DFT results

Compound & Space group & Case & Functional & Remark & Result \\
\hline
gaseous AlHMeCl & - & name: chlorohydrido(methyl)aluminium & B2GP-PLYP-D3(BJ)//ωB97X-D3(BJ) & not checked against measurements & adiabatic EA 0.39 eV; anion vertical detachment energy 1.32 eV \\
prereaction adduct in the vapor-phase silylation NiCl$_2$ + SiH$_4$ → Ni(SiH$_3$)Cl + HCl & - & triplet electronic state & r²SCAN-D4//ωB97X-D3(BJ) & not checked against measurements & enthalpy at 298 K with respect to the infinitely separated reactants -30.6 kJ/mol \\
amorphous HfO2 with 6.7 OH per nm² & - & reaction Ru(C6H6)(chd) → Ru(C6H6)* + chd (Ru(C6H6)(chd) = (benzene)(1,3-cyclohexadiene)ruthenium), 1.19 nm² cell & r²SCAN+rVV10 & not checked against measurements; one patch of a glass that a learned potential made & reaction energy to the adsorbed products, relative to the separated reactants 1.02 eV; reaction energy between isolated reactants and isolated products 1.81 eV; desorption energy E$_{des}$ of the gas-phase product 0.78 eV \\
InGaZnO$_4$ in the amorphous state & - & Ga atom (bonded to 4 O; 3.91 Å from the defect) at an O vacancy (charge +2; the missing O was bonded to 2 Ga and 1 Zn; nearest metals Ga at 2.3 Å, Zn at 2.6 Å, Ga at 3.0 Å, Ga at 3.4 Å and Zn at 3.4 Å) & r²SCAN & such values missed their lab check; a learned potential made the glass; the sign means little, as η is near 1 & ⁷¹Ga C_Q 8.9 MHz; electric-field-gradient (EFG) asymmetry η 0.91 \\
zinc-blende BP & F-43m & Ta on B's site, neutral, 2 unpaired electrons & PBEsol (partly with r²SCAN force constants) + T-matrix and Boltzmann transport & the same calculation in r2SCAN missed its lab check; leaves out scattering by the defect's spin or reorientation; from a small supercell, whose images affect the defect strongly & defect density required to reduce the lattice thermal conductivity by 10% at 300 K 1.2e+18 cm⁻³; defect density required to reduce the lattice thermal conductivity by 50% at 300 K 1.7e+19 cm⁻³ \\
product complex of the gas-phase ligand exchange Mo(CH2CHCH2)Cp(CO)2 + AlH3 → MoHCp(CO)2 + AlH2(CH2CHCH2) & - & multiplicity = 1 & ωB97X-D3(BJ) & - & length of the Mo–C bond that is cleaved in the reaction 4.05 Å; Mayer bond order (MBO) of the Mo–C bond cleaved during the reaction 0.00; length of the Al–H bond that is cleaved in the reaction 1.75 Å; Mayer bond order (MBO) of the Al–H bond cleaved during the reaction 0.44; Mo-H internuclear distance for the bond formed in going from reactants to products 1.78 Å; Mayer bond order of the Mo–H bond formed in the reaction 0.48 \\
gas-phase dissociative ionization e⁻ + Sn(hmds) → Sn⁺ + hmds + 2 e⁻ & - & hmds: bis(trimethylsilyl)amido & r²SCAN-D4//ωB97X-D3(BJ) & not checked against measurements & thermochemical reaction threshold ΔE(0 K) 10.36 eV \\
magnesium oxide MgO & - & P replacing O, charge -1, defect conc. 1E20 cm-3, w/o free-carrier scattering & PBEsol (partly with r²SCAN force constants) + T-matrix and Boltzmann transport & the same calculation in r2SCAN missed its lab check on dopants that give free carriers; the defect's scattering is probably a little low & κ$_{lat}$ at 300 K with boundary scattering (L = 20 nm) 14.9 W/(m K); κ$_{lat}$ at 300 K with boundary scattering (L = 100 nm) 22.5 W/(m K); κ$_{lat}$ at 300 K with boundary scattering (L = 1000 nm) 30.2 W/(m K) \\
gaseous BOF & - & name: fluorooxoboron & r²SCAN-D4//ωB97X-D3(BJ) & not checked against measurements & IP_vert 13.32 eV; IE_ad 12.87 eV \\
the gas-phase dissociative ionization e⁻ + nPrCOOH → CH3CH2CH2CO + OH⁺ + 2 e⁻ & - & parent molecule: butyric acid & B2GP-PLYP-D3(BJ)//ωB97X-D3(BJ) & this method's mean absolute error is over its lab check's limit & thermochemical reaction threshold ΔE(0 K) 17.48 eV \\
amorphous ternary oxide containing indium and zinc in a mole ratio of 1 to 1 & - & In atom (neighbours O at 2.05, 2.06, 2.14, 2.23 and 2.25 Å; nearest metal Zn at 3.09 Å; 4.46 Å from the defect) at an O vacancy holding two H (charge +1; as two H on metals; the missing O was bonded to 2 In and 1 Zn; nearest metals Zn at 1.8 Å, In at 2.1 Å, In at 2.2 Å, In at 3.2 Å and In at 3.4 Å) & HSE06 on r²SCAN geometries & a learned potential made the glass; the structure isn't a minimum in HSE06; this form is never the stable one in HSE06 & s-projected atomic spin population (PAW sphere) -0.002 electrons; on-site p spin magnetisation within the PAW radius -0.001 electrons; net spin of d character in the atom's projector augmented-wave sphere 0.001 electrons \\
H_i near the a-Al$_2$O$_3$/a-InGa$_3$Zn$_2$O$_8$ interface & - & site in a-Al$_2$O$_3$ at 2.6 Å from interface no. 1, bound to 1 O in the +1 state and to 1 Al in the -1 state & HISS & one site in one model; a metastable level in HSE06; the same calculation in HSE06 missed its lab check & (0/-1) charge transition level above the VBM of amorphous InGa$_3$Zn$_2$O$_8$ 2.85 eV \\
Cu$_2$O(100) with bridging OH at an areal density of 5.6/nm², standing in for copper's native oxide & - & reaction [C4H9O3P]H* + Hf(NMe2)4 → [C4H9O3P]Hf(NMe2)3* + HNMe2 (Hf(NMe2)4 = tetrakis(dimethylamido)hafnium) at a full inhibitor layer of butylphosphonic acid (bound by BuPO3H2 + OH* → PC4H10O3* + H2O; 5.6 per nm²), less one molecule per cell,, 1.43 nm² of surface per supercell & rev-vdW-DF2//r²SCAN+rVV10 & not checked against measurements; a surface atom is drawn up, over an unknown barrier; its electronic state is in doubt; other bonds change too; the reference layer relaxed to a lower form & reaction energy to the adsorbed products, relative to the separated reactants -0.25 eV; reaction energy between isolated reactants and isolated products 0.18 eV \\
single vanadium adatom on suspended monolayer WS$_2$ (1H polytype) without defects & - & - & RPBE on r²SCAN+rVV10 geometries & the same calculation in r2SCAN+rVV10 missed its lab check; a lower state that displaces an atom of the sheet isn't counted & binding energy at the most stable site, relative to the free atom (positive = bound) 1.55 eV \\
an adlayer of atomic C on Mo/Si-terminated tetragonal MoSi2(110) & - & 1.25 nm² cell & RPBE//rev-vdW-DF2 & not checked against measurements; the surface itself rearranges; at best metastable in rev-vdW-DF2; may be far too high, as forms that rebuild the surface were set aside & average formation energy per adsorbate at a coverage of 9.6 nm⁻², relative to gas-phase CH$_4$ and H$_2$ 2.85 eV \\
Dy2O3 & Ia-3 & Sn on Dy's site, on the 8a site with 6 O neighbours at a mean 2.28 Å & DD-RSH-CAM & - & nearest-neighbor Sn-O distance (charge state +1) 2.08 Å; Δr(Sn) from the lattice site, q = +1 0.00 Å; nearest-neighbor Sn-O distance (charge state -1) 2.40 Å; Δr(Sn) from the lattice site, q = -1 0.03 Å \\
beta-Si$_3$N$_4$ & - & $\mathrm{P_{i}}$ migration, path: the lowest for long-range travel along one line, charge +1 & r²SCAN & a rival form or path lies close; not checked against measurements & migration volume ΔV$_m$ = ∂E$_m$/∂P -0.2 Å3; slope of migration energy vs. tensile biaxial strain in the (001) plane -19 meV/%; (∂E$_m$/∂ε)_min over orientations, uniaxial stress along [100], tension positive -53 meV/%; maximum strain derivative of the migration barrier over orientations, uniaxial stress along [100] (tensile strain positive) 32 meV/% \\
Si & - & Ta interstitial, net magnetization 1 μB (q = 0), 0 μB (q = -1) & HISS & such values missed their lab check & 0 K emission peak width (FWHM) for capture of a VBM hole by the -1 charge state 0.12 eV \\
interstitial O at the Σ5 (210)[001] STGB in L1_2-ordered Al$_3$Sc & - & one solute per 1.12 nm² of boundary area & GGA-PBEsol & not checked against measurements & E$_{seg}$ at the most stable site, relative to a bulk Al$_3$Sc interstitial site (negative = bound) -0.69 eV \\
CH$_3$CHCH* dissociation to CH$_3$CCH* + H* over ε-TaN(10-11) with N termination & - & - & RPBE//rev-vdW-DF2 & not checked against measurements & reaction energy with each species adsorbed separately -0.82 eV \\
zeta-Nb$_2$O$_5$ & - & Ga replacing Nb & DD-RSH-CAM & - & photoluminescence linewidth at 300 K for recombination of a conduction-band electron with the defect in charge state -1 0.84 eV \\
a-In–Ga–Zn–O with cation ratio In:Ga:Zn = 4:2:3 & - & Zn atom (bonded to 4 O; 3.79 Å from the defect) at an O vacancy (charge 0; the missing O was bonded to 2 In, 1 Ga and 1 Zn; nearest metals In at 1.7 Å, Zn at 1.9 Å, In at 2.5 Å, Ga at 2.6 Å and Zn at 3.5 Å) & LAK on r²SCAN geometries & such values missed their lab check; a learned potential made the glass; it may ionize in a larger cell & ⁶⁷Zn C_Q 27.0 MHz \\
decomposition of surface-bound CCHCHCHCHCC to surface-bound CCHCHCCHCC and hydrogen adatom on Ru(10-15) & - & - & optB88-vdW//rev-vdW-DF2 & the same calculation in rev-vdW-DF2 missed its lab check & activation energy from the adsorbed reactant 0.70 eV \\
the gas-phase protolysis MoOCl3 + HI → MoOCl2I + HCl & - & - & ωB97M-V//ωB97X-D3(BJ) & this method missed its lab check on activation energies & enthalpy of activation at 298 K (doublet pathway, from separated reactants) -1.7 kJ/mol \\